Simulation summary

Q: What does DFT (PBEsol) give for LiK2AgO2 (#139)?
A: The elastic constant C13 is 7.53 GPa, the elastic constant C33 is 208.2 GPa, the elastic constant C44 is 9.52 GPa, the isotropic Poisson ratio (VRH) is 0.270, the speed of sound (longitudinal, polycrystalline) is 4.535 km s⁻¹ and the isotropic aggregate V_S is 2.548 km s⁻¹.

Q: What does PBEsol+D3 give for Al5P3As2 (Imm2)?
A: The volume is 21.1 A^3/atom.

Q: What does PBE0-1/3 give for CdZnSeTe (#24) (at 8 GPa)?
A: The lowest zone-center optical phonon frequency (negative if imaginary) is 30.18 cm⁻¹.

Task: estimate the MACE-MPA-0 (machine-learned potential) result for BaCaPdCd (R3m) (remark: without LO-TO splitting).
Answer: highest optical phonon frequency at Γ 168 cm⁻¹

Q: What does DFT (PBEsol) give for NaLi2P (#225)?
A: The average electron effective mass is 0.31 m_e.

Task: estimate the DFT (PBEsol) result for β-BaZrP2O8.
Answer: volume 14.9 A^3/atom

Q: What does r2SCAN meta-GGA give for CsI2 (C2/m) (remark: without LO-TO splitting)?
A: The highest optical phonon frequency at Γ is 155 cm⁻¹.

Q: What does PET-OMAD-S (machine-learned potential) give for Nb2W2C3 (#160)?
A: The lowest zone-center optical phonon frequency (negative if imaginary) is 72.32 cm⁻¹.